According to r2SCAN, a Ga vacancy with added 3 H near the interface of Al2O3 on As-terminated In0.5Ga0.5As(001) (5.4 Å into the In0.5Ga0.5As from interface 1, the upper As-terminated (001) face of In0.5Ga0.5As against Al2O3) (remark: one site in one model; the defect moves or rebonds away from this site; not checked against measurements) has a passivation energy gain relative to 3 free H atoms (positive = bound), for charge +2 both with and without the added atoms of 7.49 eV, a passivation energy gain relative to 3 free H atoms (positive = bound), for charge +1 both with and without the added atoms of 7.22 eV, a passivation energy gain relative to 3 free H atoms (positive = bound), for charge 0 both with and without the added atoms of 8.47 eV, an E_bind (positive = bound) referenced to 3 H atoms in vacuum, E_F = E_V of In0.5Ga0.5As of 7.90 eV, an energy to remove 3 H atoms to the free-atom limit, Fermi level at the In0.5Ga0.5As midgap of 8.00 eV and a binding energy relative to 3 atomic H (positive if bound), E_F = E_VBM + E_g of In0.5Ga0.5As of 8.09 eV.
According to HSE06, the near-interface V_Si-3H complex at SiO2 on Si0.75Ge0.25(001) coherently strained to Si (3.5 Å into the Si0.75Ge0.25 from interface 1) (remark: one site in one model; a nearby site is lower; a lower state of another sort isn't counted; includes a wider rearrangement of the stack; not checked against measurements) has a passivation energy gain relative to 3 free H atoms (positive = bound), for charge 0 both with and without the added atoms of 9.01 eV, a passivation energy gain relative to 3 free H atoms (positive = bound), for charge -1 both with and without the added atoms of 8.89 eV, an E_bind (positive = bound) referenced to 3 H atoms in vacuum, E_F = E_V of Si0.75Ge0.25 of 9.01 eV and an energy to remove 3 H atoms to the free-atom limit, Fermi level at the Si0.75Ge0.25 midgap of 8.98 eV.